DFT results

## amorphous MoO$_3$ with 4.1 OH/nm² (model of the native oxide on Mo), MoO2Cl2 adsorbed on a full inhibitor layer of butylphosphonic acid (bound by BuPO3H2 + OH* → PC4H10O3* + H2O; 3.4 per nm²), supercell area of 1.46 nm²
transition-state theory on ωB97M-V//r²SCAN+rVV10 results
remark: not checked against measurements; one patch of a glass that a learned potential made; with estimated vibrations
base-10 logarithm of the rate constant for desorption of the intact molecule in s⁻¹ at 250 °C: 11.3
base-10 logarithm of the rate constant for desorption of the intact molecule in s⁻¹ at 400 °C: 12.8

## single ruthenium adatom on Ta(110) whose surface layer is a quarter Pd
transition-state theory on RPBE with r²SCAN+rVV10's prefactor results
remark: not checked against measurements; the added element's arrangement is assumed
single-path hopping rate in the most favorable direction at 25 °C: 2.5e-07 s⁻¹
single-path hopping rate in the most favorable direction at 100 °C: 0.0016 s⁻¹
single-path hopping rate in the most favorable direction at 250 °C: 36 s⁻¹
single-path hopping rate in the most favorable direction at 400 °C: 9300 s⁻¹

## Al(CH$_3$)$_3$* on Ru(0001)
detailed balance with unit sticking on r²SCAN+rVV10//rev-vdW-DF2 results
remark: the same calculation in rev-vdW-DF2 missed its lab check on binding energies; some starts fell apart, so it may be short-lived
log10 k$_{des}$ (s⁻¹) at 200 °C: -6.3
log10 k$_{des}$ (s⁻¹) at 300 °C: -2.0
log10 k$_{des}$ (s⁻¹) at 400 °C: 1.0

## wurtzite-phase AlN(0001) layer between two molybdenum (111) contacts held at the same potential, single-domain film of 8 cation layers, sharp interfaces, bcc Mo electrodes strained to the film lattice
RPBE on r²SCAN+rVV10 geometries results
remark: the same calculation in r2SCAN+rVV10 missed its lab check; an electrode reconstructed; includes any change in the interface's bonding
ΔΦ$_B$ for electrons (P away from electrode − P toward electrode): 0.01 eV

## amorphous In2O3, 108 O atoms, defect-free, quenched sample 4
r²SCAN with semicore states results
remark: such values missed their lab check; a learned potential made the glass
¹⁷O C_Q magnitude averaged over all sites: 2.92 MHz
mean absolute ¹⁷O quadrupolar coupling constant C_Q over the 32 sites coordinated by 3 metal atoms: 4.48 MHz
mean absolute ¹⁷O quadrupolar coupling constant C_Q over the 75 sites coordinated by 4 metal atoms: 2.27 MHz

## an isolated pair of neutral F and Pb atoms, lowest electronic state found, head-on collision, by centre-of-mass energy
scalar-relativistic r²SCAN results
remark: not checked against measurements; lacks spin-orbit coupling, which matters here
apsis of the collision at 1 eV: 1.548 Å
apsis of the collision at 3 eV: 1.498 Å
apsis of the collision at 10 eV: 1.382 Å
apsis of the collision at 30 eV: 1.215 Å
apsis of the collision at 100 eV: 0.977 Å

## substitutional Sb on Si sites at the (101) twin boundary of MnP-type NiSi, one impurity atom per 1.01 nm²
PBEsol results
remark: not checked against measurements
impurity segregation energy at the most favourable site with respect to a substitutional lattice site in bulk NiSi (negative = exothermic): -0.73 eV

## reaction Al(N(CH3)2)I* → AlI* + N(CH3)2* on Al-terminated θ-CuAl2(001)
rev-vdW-DF2 results
remark: this method missed its lab check
intrinsic activation energy of the surface step, from the adsorbed reactant: 0.97 eV